We ran DFT (LDA) on AsCa2Mn4N2P in Amm2, #38 (remark: not the ground state; doubtful: it includes the strain energy of another functional's geometry) and found that its energy of mixing from CaMn2NP and CaMn2NAs in the Cmcm structure is -2.003 meV/atom.